DFT results

1. ordered In0.75Ga0.25As0.75Sb0.25 (space group No. 8): DFT-HSE06 theoretical energy band gap 0.0 eV
2. In3GaSe3S (space group Cm), -2% biaxial strain in the (100) plane: DFT (LDA) directionally averaged hole effective mass (harmonic mean) 0.275 mₑ
3. Sn2InCu4Sb (space group No. 139): DFT-PBEsol V/N 19 Å³/atom
4. Co2Ga2Ge (space group P-3m1): DFT (LDA) N(E) within ~0.2 eV of EF 0.660 states/eV per atom